Compound; Space group; Theory; Energy of formation [eV per atom]; experimental value
Y3Co2Ni; P4/mmm; PBEsol; -0.2; -
NbI5; P21/c; LDA; -1.2; NbI5 (phase not stated): formation enthalpy = -270 kJ/mol (298 K)